| compound | space group | method | real part of the dielectric function at 633 nm | Im(ε) at 633 nm |
|---|---|---|---|---|
| La2Rh2Cd | P4/mbm | r2SCAN meta-GGA | -2.7 | 24 |